When C diffusion along the Σ11 (113)[1-10] symmetric tilt grain boundary in fcc Au is calculated with DFT (PBEsol) (remark: the same calculation in r2SCAN missed its lab check), the E_seg relative to the most stable bulk Au site (negative = bound) is -0.72 eV.